Calculations on Rb₂KAlO₃ (111) (Cmme, No. 67) with r²SCAN yield an E_vac − E_VBM of 2.27 eV.
With r²SCAN, we obtain for Au4Sb2O5 (Pnna) a bulk modulus K of 46 GPa.
Calculations on AgGa₂AsSe₂ (I-4m2, No. 119) with AFQMC on the volume (with the RPA's size correction) yield a B_AFQMC of 64 GPa, a V0 (AFQMC) of 23.92 Å3/atom and a volume correction ΔV/V from AFQMC of 0.2 %.
Calculations on SrH2Cl4 (Fddd) with diffusion Monte Carlo on cohesion (with LDA's fixed nodes, against r2SCAN+rVV10) yield a ΔE_coh (DMC − DFT) of -0.13 eV per atom.
With HSE, we obtain for bismuth scandate (C2/c, No. 15) a calculated VBM–CBM gap of 3.84 eV.
Calculations on NdCo₉Ga₄ (I4/mcm, No. 140) with r²SCAN (remark: 4f moments left out; the magnetic order is undecided) yield a net spin moment of 0.98 μB per atom.
With r²SCAN, we obtain for Mg2SnSiP4 (I-4) a bulk modulus K of 70 GPa.
With r²SCAN, we obtain for AgZnInTe₃ (C222, No. 21) a bulk modulus K of 45 GPa.
Calculations on Na₂CrF₄ (P2₁/c, No. 14) with r2SCAN+U yield a calculated minimum vertical gap between the valence and conduction bands of 2.58 eV.
With HSE06 fit to orders, Monte Carlo, we obtain for Ti₂VO₄ (Fdd2, No. 43) (transition: Curie) a Curie temperature from HSE06 energy mapping of 470 K.
With r²SCAN, we obtain for Mg₄Rh₇P₆ (211) (Im-3m, No. 229) a surface energy γ of 1.39 J/m².
With r²SCAN, we obtain for FeAl2B2 (P4/mbm) a calculated VBM–CBM gap of 0.00 eV.
With r²SCAN, we obtain for ThFe₃Al₂ (Cmmm, No. 65) a net spin moment of 1.20 μB per atom.
With diffusion Monte Carlo on cohesion (with LDA's fixed nodes), we obtain for RbBSe₃ (P2₁/c, No. 14) a DMC cohesive energy of 3.61 eV per atom.
Calculations on BiInS₂ (P2₁/m, No. 11) with HSE (remark: without spin-orbit coupling) yield a calculated VBM–CBM gap of 0.20 eV.
With HSE, we obtain for Hg₂BeTe₃ (Cmc2₁, No. 36) a calculated VBM–CBM gap of 1.22 eV.